First-principles data

formula; symmetry; system; theory; remark; result
ScIn3AlN5; Imm2; (100) surface, 3.4 Å film; HSE03; -; electron affinity χ 3.18 eV
Ag3AsSe4; P-43m; -; r2SCAN; -; unit-cell parameter a 5.937 angstrom
Na4InBr5 (100); I4/m; 19.2 Å film; sX-LDA; -; computed band gap 2.67 eV
NpSi3; P4/mmm; Ti(Np), 1 in 8; r2SCAN; -; energy of substitution 1.56 eV
CdSb2O6; P-31m; As(Sb), 1 in 6; vdW-DF; doubtful: it includes the strain energy of another functional's geometry; energy of substitution 0.91 eV
FeCo14Ge; P4/mmm; neutral Va(Co) (site 1 of 5), 32-atom cell; PBEsol; -; "average DOS within approximately ±0.4 eV of the Fermi level 1.279 states/eV per atom; electron spin polarization in an energy window around E_F -53.60 %; total spin magnetic moment of the cell 45.33 μ_B; maximum atom-resolved spin moment 2.411 μ_B"
HfRh2Al5; I4/mmm; -; r2SCAN; -; average DOS within approximately ±0.2 eV of the Fermi level 0.428 states/eV per atom
CuFeSb; R3m; (11-20) surface, 8.1 Å film; PBEsol; -; magnetization M 0.79 μB per atom
MnSe; R-3m; -; r2SCAN; not the ground state; "average DOS within approximately ±0.4 eV of the Fermi level 0.426 states/eV per atom; electron spin polarization in an energy window around E_F 15.94 %; maximum atom-resolved spin moment 4.311 μ_B"
Zr4Zn3Al (110); P4/mmm; 8.6 Å film; optPBE-vdW; -; average DOS within approximately ±0.2 eV of the Fermi level 0.971 states/eV per atom
GeAs2Te4; R-3m; S(Ge), 1 in 4; r2SCAN+SOC; doubtful: it includes the strain energy of another functional's geometry; energy of substitution 1.19 eV
Au2Sn3 (10-11); R-3c; 5.9 Å film; LDA; -; average DOS within approximately ±0.2 eV of the Fermi level 0.503 states/eV per atom